DFT results

crystal  symmetry  system  functional  remark  result
InGaZnO4 (amorphous, quench rate = 270 K/ps)  -  O atom (bonded to 1 In, 1 Ga and 1 Zn; to 1 In, 1 Ga and 2 Zn without the defect; 2.88 Å from the defect) at interstitial H (charge -1; as H on metal; nearest metals Zn at 1.7 Å, Zn at 1.7 Å, Zn at 2.4 Å, Zn at 2.5 Å and Zn at 3.0 Å)  r²SCAN  such values missed their lab check; a learned potential made the glass; usually not the lowest form at this charge  quadrupole coupling C_Q of ¹⁷O -4.44 MHz; field-gradient asymmetry η 0.82
pristine β-Ga2O3(010)  -  C atom (in C5HF6O2; bonded to 3 F and C; C-F 1.33 to 1.35 Å, C-C 1.56 Å) of reacted hexafluoroacetylacetone (enol) (split into C5HF6O2 (on Ga and O) and H (on O)), coverage 0.73 per nm²  r2SCAN on r2SCAN+rVV10 geometries  the surface is metastable, as it has a lower form; other products may be lower  Bader charge of C (ground state) 1.85 e; Bader charge of C (with the core hole, counting its charge) 0.93 e; adsorbate's gain of Bader electrons with the core hole (which overstates the charge transfer) 0.25
CaCu5-type LaCu5  P6/mmm  (10-11) top surface, current along [-12-10], single crystal with fully diffuse surfaces  r2SCAN + a Boltzmann size-effect model  not checked against measurements; its bulk resistivity comes from a calculation that missed its lab check; the phonons aren't converged  square-wire resistivity at 295 K (5 nm wide) 59.8 μΩ cm; square-wire resistivity at 295 K (10 nm wide) 46.8 μΩ cm; square-wire resistivity at 295 K (20 nm wide) 40.1 μΩ cm
ScCu2Si2  I4/mmm  r2SCAN structure  LAK + Boltzmann transport with a constant mean free path  the same calculation in r2SCAN missed its lab check  ordinary weak-field Hall coefficient at 295 K (negative if electron-like) (field along a) 1.91 ×10⁻¹⁰ m³/C; ordinary weak-field Hall coefficient at 295 K (negative if electron-like) (field along c) 1.04 ×10⁻¹⁰ m³/C; ordinary weak-field Hall coefficient at 295 K (negative if electron-like) (averaged over directions) 1.62 ×10⁻¹⁰ m³/C
otherwise H-covered Ge(001)-2×1  -  reaction SiH2Cl2(g) → SiHCl2* + H* (dissociative adsorption) at the two atoms of one dimer (bare Ge and bare Ge), 2.56 nm² cell  r2SCAN+rVV10  -  length of the new Si-Ge bond in the product 2.36 Å; length of the new H-Ge bond in the product 1.54 Å
the gas-phase reaction H2 → 2 H  -  -  RPBE//PBE0-D3(BJ)  not checked against measurements  reaction enthalpy at 298 K 419.0 kJ/mol
NiAl(110) with 4.3 F per nm² on the terrace  -  etch step *AlF2 + *F → AlF3(g) (the Al is an adatom, and takes F from the terrace), 0.92 nm² cell  r2SCAN+rVV10  -  zero-point correction to the reaction energy (to the separated products) -0.01 eV
wurtzite Al0.67Sc0.33N with Y on 8.33% of the cation sites  -  (0001) film at -1% biaxial strain, one quasi-random Al28Sc16Y4N48 cell  r2SCAN+rVV10  -  mean Bader charge of Al 2.49 e; mean Bader charge of Sc 1.87 e; mean Bader charge of Y 1.95 e; mean Bader charge of N -2.24 e
ZrAl3-type Pd3Tl  -  r2SCAN structure  GGA-PBEsol  -  mean Fermi velocity 4.54 ×10⁵ m/s
4H-SiC  P63mc  Y on C's site, 4H polytype, quasi-cubic (k) C site, charge +2, 1 unpaired electron, Y relaxed off the site, no free-carrier scattering, 1e20 defects/cm³, averaged over directions  PBEsol (partly with r2SCAN force constants) + T-matrix and Boltzmann transport  the same calculation in r2SCAN missed its lab check on dopants that give free carriers; the defect's scattering is probably a little low; leaves out scattering by the defect's spin or reorientation; from a small supercell, whose images affect the defect strongly  reduction of the lattice thermal conductivity at 300 K 76 %; added thermal resistivity at 300 K 7.6 m K/kW
the gas-phase dissociative electron attachment e⁻ + SiH3(CH2Ph) → SiH2(CH2Ph)⁻ + H  -  -  B2GP-PLYP-D3(BJ)//ωB97X-D3(BJ)  not checked against measurements  thermochemical threshold energy at 0 K 2.46 eV
reaction MoH2Cp2* → MoH2(Cp)* + (Cp)* on Mo(110) precovered with 6.8 O per nm²  -  1.75 nm² cell  r2SCAN+rVV10//rev-vdW-DF2  the same calculation in rev-vdW-DF2 missed its lab check on clean surfaces' barriers  activation barrier from the adsorbed reactant 0.06 eV; energy of the transition state relative to the gas-phase reactant -3.32 eV
reaction Ru(tmm)(CO)3* + O* → Ru(CO)3* + CH2C(CH2)CH2O* on Ru(10-15)  -  tmm: trimethylenemethane  harmonic transition-state theory on optB88-vdW//rev-vdW-DF2  the same calculation in rev-vdW-DF2 missed its lab check on barriers; the saddle is only one stage's, and another may be higher; a much lower path may exist; DFT didn't follow the whole path  log10 of the forward rate constant in s⁻¹ (200 °C, per site at unit coverages) -17.9; log10 of the forward rate constant in s⁻¹ (300 °C, per site at unit coverages) -12.5; log10 of the forward rate constant in s⁻¹ (400 °C, per site at unit coverages) -8.8; log10 of the backward rate constant in s⁻¹ (300 °C, per site at unit coverages) -10.0
gas-phase reaction ZrCl3(OCH2CF3) → ZrCl3 + OCH2CF3  -  -  ωB97M(2)//PBE0-D3(BJ)  not checked against measurements  bond dissociation enthalpy at 298 K 487.3 kJ/mol
RuAl  Pm-3m  Li migration by the vacancy mechanism, on Ru's site, paired with a vacancy of Ru  PBEsol on r2SCAN geometries  not checked against measurements  solute-vacancy binding energy (positive if they attract) 0.24 eV
bare cobalt(0001)  -  reaction Hf(NMe2)4 → C8H23HfN4* + H* (by C-H scission; Hf(NMe2)4 = tetrakis(dimethylamido)hafnium) at a full inhibitor layer of (dimethylamino)trimethylsilane (bound by SiMe3(NMe2) → SiC5H14N* + ½ H2; 2.0 per nm²), 1.47 nm² cell  r2SCAN+rVV10  not checked against measurements; an unconfirmed saddle; the inhibitors move aside, over an unknown barrier  transition-state energy (relative to the separated reactants) 0.13 eV; activation barrier (from the adsorbed state) 1.01 eV
gaseous Rh(CO)3⁺  -  singlet, cation of: tricarbonylrhodium  ωB97X-D3(BJ)  -  zero-point energy 0.675 eV; lowest harmonic wavenumber 65 cm-1; highest harmonic wavenumber 2333 cm-1
gas-phase dissociative ionization e⁻ + InH2(NHMe) → InH2 + NHMe⁺ (rearranged) + 2 e⁻  -  -  PBE0-D3(BJ)//ωB97X-D3(BJ)  not checked against measurements  thermochemical threshold energy at 0 K 8.91 eV
the reaction SiH2F2* → SiH2F* + F* on Si-terminated C54-TiSi2(111)  -  -  r2SCAN+rVV10//rev-vdW-DF2  the same calculation in rev-vdW-DF2 missed its lab check  activation barrier from the adsorbed reactant 0.80 eV; energy of the transition state relative to the gas-phase reactant 0.34 eV
silicon vacancy close to the Si(001)/Si4O5N2 interface  -  1.8 Å into the Si from interface 2, at a site bonded to 4 Si  HISS  one site in one model; shallow levels aren't counted; includes a wider rearrangement of the stack  stable charge with the Fermi level at the VBM of Si 2 e; stable charge with the Fermi level at the CBM of Si -1 e
OH/H-terminated Si(100)-(2×1), one of each per dimer, with all OH groups on the same side of the dimer row  -  reaction O-H* + GaMe3 → O-GaMe2* + CH4 (first ligand exchange), 1.18 nm² cell  transition-state theory on r2SCAN+rVV10  this method missed its lab check on barriers  log10 of the rate constant of crossing the barrier in s⁻¹ (from the adsorbed state, 300 °C) 6.2; log10 of the rate constant of crossing the barrier in s⁻¹ (from the adsorbed state, 400 °C) 7.2
the transition state for diffusion of C into the Ir(111) surface  -  1.7 C atoms/nm², between its most stable site up to 2.15 Å deep and that 2.15 to 4.3 Å deep  rev-vdW-DF2  -  vibrational frequency of C in the fixed host (lower of two modes across the path) 909 cm⁻¹; vibrational frequency of C in the fixed host (higher of two modes across the path) 911 cm⁻¹
amorphous 2:1:2 indium-gallium-zinc oxide  -  Zn atom (neighbours O at 1.94, 1.95 and 2.08 Å; H at 1.70 Å; nearest metal Zn at 2.75 Å; 1.7 Å from the defect) at interstitial H (charge -1; as H on metal; nearest metals Zn at 1.7 Å, In at 1.8 Å, In at 2.4 Å, In at 3.1 Å and Zn at 3.6 Å)  r²SCAN  not checked against measurements; a learned potential made the glass; usually not the lowest form at this charge; without the cell's charged background, about 0.2 eV higher per unit of positive charge; with the core hole its sign may differ  initial-state Zn 1s binding-energy shift (relative to its element's mean in the defect-free film) 0.41 eV; initial-state Zn 1s binding-energy shift (relative to the same atom without the defect) 0.30 eV
gas-phase ion-pair formation e⁻ + Si(CH2tBu)(OMe)3 → Si(CH2tBu)(OMe)2⁺ + OCH3⁻ + e⁻  -  -  r2SCAN-D4//ωB97X-D3(BJ)  not checked against measurements  thermochemical threshold energy at 0 K 9.25 eV
gaseous AsCl2(NEt2)⁺  -  doublet, cation of: dichloro(diethylamino)arsine  ωB97X-D3(BJ)  the ion is at best metastable  zero-point energy 3.882 eV
Ta(NMe2)5 adsorbed on a free monolayer of MoS2  -  coverage 0.72 per nm², intact  r2SCAN+rVV10  not checked against measurements  adsorption energy (negative if bound) -0.81 eV
amorphous In-Zn mixed oxide with a molar In-to-Zn ratio of 1:5  -  Zn atom (bonded to 4 O; 3.45 Å from the defect) at interstitial H (charge +1; as a hydroxyl; nearest metals Zn at 2.5 Å, Zn at 2.5 Å, Zn at 2.5 Å, Zn at 2.6 Å and Zn at 2.7 Å)  r²SCAN  not checked against measurements; a learned potential made the glass; without the cell's charged background, about 0.2 eV higher per unit of positive charge; with the core hole its sign may differ  initial-state Zn 1s binding-energy shift (relative to its element's mean in the defect-free film) 0.22 eV; initial-state Zn 1s binding-energy shift (relative to the same atom without the defect) 0.04 eV
monoclinic ZrO2  P21/c, no. 14  interstitial Pd atom, in the lowest form on its migration path  HSE  not checked against measurements  relaxation volume (charge 0) 8.8 Å³
vacancy-compensated La-doped Pca2₁ ZrO2, La on 6.25% of cation sites and vacancies on 1.56% of O sites  -  (001) film at +2% biaxial strain, one quasi-random Zr30La2O63 cell  LDA  not checked against measurements  mean static permittivity (at fixed strain) 27.7; static permittivity normal to the film (at fixed strain) 29.1; mean optical permittivity 5.44; static permittivity along the long axis a (at fixed strain) 23.5; static permittivity along b (at fixed strain) 30.5; static permittivity along the polar axis c (at fixed strain) 29.1
O-deficient orthorhombic Pca2_1 HfO2 with uncompensated vacancies on 3.12% of the O sites  -  (111) film at +2% biaxial strain, Hf32O62 cell, single domain, axis 1 the long one and 3 along the polarization as counted from fluorite  GGA-PBEsol  not checked against measurements  elastic constant C44 84 GPa; elastic constant C55 74 GPa; elastic constant C66 116 GPa
dissociative electron ionisation of an isolated C2H3Cl molecule giving neutral CHClCH, H⁺ and 2 outgoing electrons  -  parent molecule: chloroethylene  ωB97M-V//ωB97X-D3(BJ)  -  thermochemical threshold energy at 0 K 18.23 eV
amorphous 1:2:1 indium-gallium-zinc oxide  -  O atom (bonded to 3 Ga; 3.00 Å from the defect) at an O vacancy holding two H (charge +2; as one H on metal and a hydroxyl; the missing O was bonded to 1 In, 2 Ga and 1 Zn; nearest metals Zn at 1.8 Å, In at 2.0 Å, Ga at 2.4 Å, Ga at 2.8 Å and Ga at 3.2 Å)  r²SCAN  not checked against measurements; a learned potential made the glass; includes a lasting rearrangement of the glass; without the cell's charged background, about 0.2 eV higher per unit of positive charge; with the core hole its sign may differ  initial-state O 1s binding-energy shift (relative to its element's mean in the defect-free film) 0.38 eV; initial-state O 1s binding-energy shift (relative to the same atom without the defect) 0.05 eV